Ge dangling bond (backed by three O) with added OH near the interface of GeO2 on Ge(001), 3.6 Å into the amorphous GeO2 from interface 2 by r2SCAN (remark: one site in one model; this method missed its lab check) => length of the O-H bond, charge 0 0.972 Å, harmonic O-H stretching-mode wavenumber (q = 0) 3574 cm^-1, anharmonic ν̃(O–H) stretch, charge state 0 3338 cm^-1, harmonic ν̃(O–D) for defect charge 0 2602 cm^-1, anharmonic fundamental O–²H stretch wavenumber, charge state 0 2477 cm^-1